Calculated properties

LAK run on WCoB (space group Pnma, no. 62), r²SCAN meta-GGA geometry, axes labelled c, a, b from longest to shortest finished: ballistic conductance per unit area across the (001) plane = 0.162 ×10¹⁵ S/m², ballistic conductance per unit area across the (100) plane = 0.158 ×10¹⁵ S/m², ballistic conductance per unit area across the (010) plane = 0.239 ×10¹⁵ S/m², ballistic conductance per unit area across the (110) plane = 0.221 ×10¹⁵ S/m², ballistic conductance per unit area across the (101) plane = 0.169 ×10¹⁵ S/m², ballistic conductance per unit area across the (011) plane = 0.233 ×10¹⁵ S/m²
PBEsol run on Hf2CuSi4 (space group Cmcm, no. 63), structure optimized with r2SCAN, axes chosen so that b > a > c finished: ballistic conductance per unit area across the (111) plane = 0.350 ×10¹⁵ S/m²
LAK run on BaPd2P2 (space group P4/mmm, no. 123), r2SCAN-relaxed structure finished: ballistic conductance per unit area across the (001) plane = 0.241 ×10¹⁵ S/m², ballistic conductance per unit area across the (100) plane = 0.329 ×10¹⁵ S/m², ballistic conductance per unit area across the (110) plane = 0.400 ×10¹⁵ S/m², ballistic conductance per unit area across the (101) plane = 0.329 ×10¹⁵ S/m², ballistic conductance per unit area across the (111) plane = 0.375 ×10¹⁵ S/m²
r2SCAN run on YRhIn (space group P-62m), r2SCAN structure finished: ballistic conductance per unit area across the (0001) plane = 0.485 ×10¹⁵ S/m², ballistic conductance per unit area across the (10-10) plane = 0.318 ×10¹⁵ S/m², ballistic conductance per unit area across the (11-20) plane = 0.322 ×10¹⁵ S/m², ballistic conductance per unit area across the (10-11) plane = 0.483 ×10¹⁵ S/m²
r2SCAN + spin-orbit coupling run on LaRu2Al2B (space group P4/mmm, no. 123), r2SCAN-relaxed structure finished: ballistic conductance per unit area across the (001) plane = 0.338 ×10¹⁵ S/m², ballistic conductance per unit area across the (100) plane = 0.278 ×10¹⁵ S/m², ballistic conductance per unit area across the (110) plane = 0.268 ×10¹⁵ S/m², ballistic conductance per unit area across the (101) plane = 0.316 ×10¹⁵ S/m², ballistic conductance per unit area across the (111) plane = 0.297 ×10¹⁵ S/m²
PBEsol run on caesium (Cs) (space group P63/mmc, no. 194), r2SCAN-relaxed structure finished: ballistic conductance per unit area across the (0001) plane = 0.236 ×10¹⁵ S/m², ballistic conductance per unit area across the (10-10) plane = 0.227 ×10¹⁵ S/m², ballistic conductance per unit area across the (11-20) plane = 0.236 ×10¹⁵ S/m², ballistic conductance per unit area across the (10-11) plane = 0.224 ×10¹⁵ S/m²
HSE06 run on Mg3Ir (space group P63cm, no. 185), r2SCAN-relaxed structure finished: ballistic conductance per unit area across the (0001) plane = 0.434 ×10¹⁵ S/m², ballistic conductance per unit area across the (10-10) plane = 0.426 ×10¹⁵ S/m², ballistic conductance per unit area across the (11-20) plane = 0.430 ×10¹⁵ S/m², ballistic conductance per unit area across the (10-11) plane = 0.473 ×10¹⁵ S/m²
r2SCAN + spin-orbit coupling run on Cu3Sn (space group P63/mmc, no. 194) (remark: not checked against measurements) finished: ballistic conductance per unit area across the (0001) plane = 0.714 ×10¹⁵ S/m², ballistic conductance per unit area across the (10-10) plane = 0.734 ×10¹⁵ S/m², ballistic conductance per unit area across the (11-20) plane = 0.753 ×10¹⁵ S/m², ballistic conductance per unit area across the (10-11) plane = 0.764 ×10¹⁵ S/m², direction-averaged specific Sharvin conductance = 0.753 ×10¹⁵ S/m²
HSE06 run on Ti6O (space group P-31m), r2SCAN structure finished: ballistic conductance per unit area across the (0001) plane = 0.486 ×10¹⁵ S/m², ballistic conductance per unit area across the (10-10) plane = 0.302 ×10¹⁵ S/m², ballistic conductance per unit area across the (11-20) plane = 0.304 ×10¹⁵ S/m², ballistic conductance per unit area across the (10-11) plane = 0.441 ×10¹⁵ S/m²
PBEsol run on L10 PtCd, r2SCAN-relaxed structure finished: ballistic conductance per unit area across the (001) plane = 0.777 ×10¹⁵ S/m², ballistic conductance per unit area across the (100) plane = 0.653 ×10¹⁵ S/m², ballistic conductance per unit area across the (110) plane = 0.595 ×10¹⁵ S/m², ballistic conductance per unit area across the (101) plane = 0.668 ×10¹⁵ S/m², ballistic conductance per unit area across the (111) plane = 0.639 ×10¹⁵ S/m²
r2SCAN + spin-orbit coupling run on tungsten aluminium boride (WAlB) (space group Cmcm, no. 63), structure optimized with r2SCAN, axes chosen so that b > a > c finished: ballistic conductance per unit area across the (001) plane = 0.278 ×10¹⁵ S/m², ballistic conductance per unit area across the (100) plane = 0.393 ×10¹⁵ S/m², ballistic conductance per unit area across the (010) plane = 0.173 ×10¹⁵ S/m², ballistic conductance per unit area across the (110) plane = 0.385 ×10¹⁵ S/m², ballistic conductance per unit area across the (101) plane = 0.340 ×10¹⁵ S/m², ballistic conductance per unit area across the (011) plane = 0.274 ×10¹⁵ S/m²
HSE06 run on LiTi3S6 (space group P-3m1, no. 164), r2SCAN-relaxed structure (remark: without dispersion, so weakly bound layers or chains may lie too far apart) finished: ballistic conductance per unit area across the (0001) plane = 0.0269 ×10¹⁵ S/m², ballistic conductance per unit area across the (10-10) plane = 0.301 ×10¹⁵ S/m², ballistic conductance per unit area across the (11-20) plane = 0.302 ×10¹⁵ S/m², ballistic conductance per unit area across the (10-11) plane = 0.297 ×10¹⁵ S/m²